First-principles data

formula & system & method & remark & result \\
\hline
amorphous Hf2Si2O5N2 & reaction Hf-N + H2O → Hf-OH + H-N of one molecule with one Hf-N bond, at one 2.08 Å bond picked for a low transition state and for a low product, with the attacked Hf bonded to 3 N and 2 O, and the leaving N to 1 Si and 2 Hf at angles of 97° and 117° to the bond & PBE0-D3(BJ) on r²SCAN+rVV10 geometries & a learned potential made the glass & theoretical gap of the cell at Γ (before the molecule comes) 4.85 eV; theoretical gap of the cell at Γ (with the molecule beside it, before it reacts) 4.81 eV \\
a-SiN:H with 20 at.% H (Si$_{44}$N$_{62}$H$_{26}$ model) & reaction Si-N + CH3OH → Si-OCH3 + H-N of one molecule with one Si-N bond, one representative bond, length 1.74 Å, reacting Si center with 1 H and 3 N neighbors, departing N with 3 Si at 111° and 126° relative to the bond & PBE0-D3(BJ) on r²SCAN+rVV10 geometries & the glass is a bond-switching model & theoretical gap of the cell at Γ (before the molecule comes) 5.71 eV; theoretical gap of the cell at Γ (with the molecule beside it, before it reacts) 5.78 eV \\
a-SiO$_{2}$ & reaction Si-O + H2 → Si-H + H-O of one molecule with one Si-O bond, scission of a representative 1.63 Å bond, with 4 O around the attacked silicon and 2 Si subtending 128° at the leaving oxygen & PBE0-D3(BJ) on r²SCAN+rVV10 geometries & a learned potential made the glass & theoretical gap of the cell at Γ (before the molecule comes) 8.24 eV; theoretical gap of the cell at Γ (with the molecule beside it, before it reacts) 8.29 eV; theoretical gap of the cell at Γ (at the transition state) 7.22 eV; theoretical gap of the cell at Γ (in the product) 7.76 eV \\
amorphous SiBCN with 8% H (modelled as Si28B24N54C8H10) & reaction B-N + H2O → B-OH + H-N of one molecule with one B-N bond, at one 1.51 Å bond picked as typical, with the attacked B bonded to 2 N and 1 C, and the leaving N to 1 B and 2 Si at angles of 124° and 140° to the bond & PBE0-D3(BJ) on r²SCAN+rVV10 geometries & the glass is a bond-switching model; this glass's gap and easiest reactions may be those of defects & theoretical gap of the cell at Γ (before the molecule comes) 3.82 eV; theoretical gap of the cell at Γ (with the molecule beside it, before it reacts) 3.82 eV; theoretical gap of the cell at Γ (at the transition state) 3.83 eV; theoretical gap of the cell at Γ (in the product) 3.82 eV \\